| Formula | Case | Functional | Remark | Result |
|---|---|---|---|---|
| reaction MoH(EtCp)2* → Mo(EtCp)2* + H* on Mo(110) | - | harmonic transition-state theory on RPBE//rev-vdW-DF2 | - | log10 of the forward rate constant in s⁻¹ (200 °C) 13.0; log10 of the forward rate constant in s⁻¹ (300 °C) 13.1; log10 of the forward rate constant in s⁻¹ (400 °C) 13.1; log10 of the backward rate constant in s⁻¹ (300 °C, per site at unit coverages) 11.2 |
| step in which adsorbed Ir(CH2CHCH2)2 and adsorbed H react to give adsorbed Ir(CH2CHCH2) and adsorbed CH3CHCH2 on Al/Ir-terminated IrAl(110) | - | harmonic transition-state theory on optB88-vdW//rev-vdW-DF2 | the same calculation in rev-vdW-DF2 missed its lab check on barriers; a bond is so stretched that an adsorbate may be little more than its pieces; the path may not begin at the reactant's pose | log10 of the forward rate constant in s⁻¹ (200 °C, per site at unit coverages) 3.9; log10 of the forward rate constant in s⁻¹ (300 °C, per site at unit coverages) 5.5; log10 of the forward rate constant in s⁻¹ (400 °C, per site at unit coverages) 6.5 |
| the reaction MoCp2* + H* → Mo(Cp)* + CpH* on Si-terminated tetragonal MoSi2(112) | - | harmonic transition-state theory on r²SCAN+rVV10//rev-vdW-DF2 | the same calculation in rev-vdW-DF2 missed its lab check on barriers; the surface itself rearranges; the saddle is only one stage's, and another may be higher; DFT didn't follow the whole path | log10 of the forward rate constant in s⁻¹ (200 °C, per site at unit coverages) -1.2; log10 of the forward rate constant in s⁻¹ (300 °C, per site at unit coverages) 1.3; log10 of the forward rate constant in s⁻¹ (400 °C, per site at unit coverages) 3.0; log10 of the backward rate constant in s⁻¹ (300 °C, per site at unit coverages) -15.9 |
| the reaction CH3C(O)O* + O* → CH2C(O)O* + OH* on Co(0001) | - | harmonic transition-state theory on RPBE//rev-vdW-DF2 | - | log10 of the forward rate constant in s⁻¹ (200 °C, per site at unit coverages) -5.3; log10 of the forward rate constant in s⁻¹ (300 °C, per site at unit coverages) -2.4; log10 of the forward rate constant in s⁻¹ (400 °C, per site at unit coverages) -0.3; log10 of the backward rate constant in s⁻¹ (300 °C, per site at unit coverages) 9.7 |
| surface reaction CH3C(CH)OH_ads → CH2C(CH)OH_ads + H_ads on single-crystal Pt(111) | - | harmonic transition-state theory on r²SCAN+rVV10//rev-vdW-DF2 | the same calculation in rev-vdW-DF2 missed its lab check on barriers | log10 of the forward rate constant in s⁻¹ (200 °C) 5.0; log10 of the forward rate constant in s⁻¹ (300 °C) 6.4; log10 of the forward rate constant in s⁻¹ (400 °C) 7.3; log10 of the backward rate constant in s⁻¹ (300 °C, per site at unit coverages) 4.4 |
| reaction cyclo[C(CH3)N(CH3)SiN(CH3)]* → SiN(C(CH3)(NCH3))(CH3)* on Ir(111) | - | harmonic transition-state theory on RPBE//rev-vdW-DF2 | - | log10 of the forward rate constant in s⁻¹ (200 °C) 6.9; log10 of the forward rate constant in s⁻¹ (300 °C) 7.9; log10 of the forward rate constant in s⁻¹ (400 °C) 8.7; log10 of the backward rate constant in s⁻¹ (300 °C) 0.9 |
| reaction Si(CH3)3(OC(CF3)(CHC(CF3)(O)))* → hfac* + Si(CH3)3* on Ru(0001) | hfac: hexafluoroacetylacetonate | harmonic transition-state theory on r²SCAN+rVV10//rev-vdW-DF2 | the same calculation in rev-vdW-DF2 missed its lab check on barriers | log10 of the forward rate constant in s⁻¹ (200 °C) 2.1; log10 of the forward rate constant in s⁻¹ (300 °C) 3.8; log10 of the forward rate constant in s⁻¹ (400 °C) 5.0; log10 of the backward rate constant in s⁻¹ (300 °C, per site at unit coverages) 3.0; log10 of the reaction probability per collision from the gas (300 °C) 0.0 |
| SiHCl* → SiCl* + H* step on the Si-terminated RhSi(011) slab (MnP prototype, axes b < a < c) | - | harmonic transition-state theory on r²SCAN+rVV10//rev-vdW-DF2 | the same calculation in rev-vdW-DF2 missed its lab check on barriers | log10 of the forward rate constant in s⁻¹ (200 °C) 8.0; log10 of the forward rate constant in s⁻¹ (300 °C) 8.9; log10 of the forward rate constant in s⁻¹ (400 °C) 9.5; log10 of the backward rate constant in s⁻¹ (300 °C, per site at unit coverages) 9.4 |
| dissociation of adsorbed CHOH into adsorbed CH and OH on the Si-terminated C54 TiSi2(111) surface | - | harmonic transition-state theory on RPBE//rev-vdW-DF2 | - | log10 of the forward rate constant in s⁻¹ (200 °C) 9.6; log10 of the forward rate constant in s⁻¹ (300 °C) 10.2; log10 of the forward rate constant in s⁻¹ (400 °C) 10.7; log10 of the backward rate constant in s⁻¹ (300 °C, per site at unit coverages) -3.2 |
| the reaction SiCH3* → CH3* + Si* on Si-terminated PtSi(011) (axes b < a < c) | - | harmonic transition-state theory on r²SCAN+rVV10//rev-vdW-DF2 | the same calculation in rev-vdW-DF2 missed its lab check on barriers | log10 of the forward rate constant in s⁻¹ (200 °C) -2.7; log10 of the forward rate constant in s⁻¹ (300 °C) 0.0; log10 of the forward rate constant in s⁻¹ (400 °C) 2.0; log10 of the backward rate constant in s⁻¹ (300 °C, per site at unit coverages) -4.8 |
| surface reaction CH2CC_ads → CHCC_ads + H_ads on single-crystal W(110) | - | harmonic transition-state theory on optB88-vdW//rev-vdW-DF2 | the same calculation in rev-vdW-DF2 missed its lab check on barriers | log10 of the forward rate constant in s⁻¹ (200 °C) 4.7; log10 of the forward rate constant in s⁻¹ (300 °C) 6.2; log10 of the forward rate constant in s⁻¹ (400 °C) 7.2; log10 of the backward rate constant in s⁻¹ (300 °C, per site at unit coverages) 3.7 |
| the reaction SiH3F* → SiH3* + F* on Ni/Si-terminated NiSi(111) | - | harmonic transition-state theory on r²SCAN+rVV10//rev-vdW-DF2 | the same calculation in rev-vdW-DF2 missed its lab check on barriers | log10 of the forward rate constant in s⁻¹ (200 °C) 5.1; log10 of the forward rate constant in s⁻¹ (300 °C) 6.3; log10 of the forward rate constant in s⁻¹ (400 °C) 7.1; log10 of the backward rate constant in s⁻¹ (300 °C, per site at unit coverages) -5.9; log10 of the reaction probability per collision from the gas (300 °C) -6.0 |
| breakup of surface-bound CCHCHCHC into adsorbed CHCHCHC and a C adatom on the aluminum-terminated (110) face of gamma-phase TiAl | - | harmonic transition-state theory on rev-vdW-DF2 | this method missed its lab check on barriers | log10 of the forward rate constant in s⁻¹ (200 °C) -4.8; log10 of the forward rate constant in s⁻¹ (300 °C) -1.8; log10 of the forward rate constant in s⁻¹ (400 °C) 0.3; log10 of the backward rate constant in s⁻¹ (300 °C, per site at unit coverages) -0.3 |
| SiI4* → SiI3* + I* on the Si-terminated NiSi2(111) surface | - | harmonic transition-state theory on optB88-vdW//rev-vdW-DF2 | the same calculation in rev-vdW-DF2 missed its lab check on barriers; an adsorbate has partly split | log10 of the forward rate constant in s⁻¹ (200 °C) 11.7; log10 of the forward rate constant in s⁻¹ (300 °C) 11.7; log10 of the forward rate constant in s⁻¹ (400 °C) 11.8 |
| Ta(CH3)* → Ta(CH2)* + H* on the Si-terminated TaSi2(10-12) surface | - | harmonic transition-state theory on rev-vdW-DF2 | this method missed its lab check on barriers; the barrier may be too low, as DFT didn't follow the whole path | log10 of the forward rate constant in s⁻¹ (200 °C) 1.5; log10 of the forward rate constant in s⁻¹ (300 °C) 3.3; log10 of the forward rate constant in s⁻¹ (400 °C) 4.5; log10 of the backward rate constant in s⁻¹ (300 °C, per site at unit coverages) 6.5 |
| the reaction Ta(NH)I4* → TaNI4* + H* on N-terminated ε-TaN(10-11) | - | harmonic transition-state theory on rev-vdW-DF2 | this method missed its lab check on barriers; only an estimate, as no saddle converged; further bonds break past the saddle | log10 of the forward rate constant in s⁻¹ (200 °C) 7.1; log10 of the forward rate constant in s⁻¹ (300 °C) 8.2; log10 of the forward rate constant in s⁻¹ (400 °C) 9.0; log10 of the backward rate constant in s⁻¹ (300 °C, per site at unit coverages) -0.5 |